Computed values

When ordered Mg0.25Zn0.75O(010) surface (Cm) (4.9 Å film) is calculated with PBE0@PBE, the VBM depth below vacuum is 7.7 eV. When ordered Mg0.75Zn0.25Sn0.5Si0.5N2 (C2) is calculated with PBE, the mass per unit volume is 4.561 g/cm3, the average nearest-neighbour interatomic distance is 1.891 angstrom, the a-axis lattice constant is 6.676 angstrom, the cell length b is 8.888 angstrom, the length of lattice vector c is 6.676 angstrom and the conventional unit cell angle β is 90.00 degrees. When a neutral Nb-on-Ti antisite in TiNbMoSi6 (P2) (36-atom cell) is calculated with r2SCAN, the mean outward relaxation of the nearest neighbours around the defect is 0.017 angstrom and the largest displacement magnitude among host-lattice atoms is 0.033 angstrom. When ordered In0.75Ga0.25As0.75P0.25 (Amm2) is calculated with PBE+D3(BJ), the alloy formation enthalpy from the Amm2 parent compounds In3GaP4 and In3GaAs4 is 16.77 meV/atom.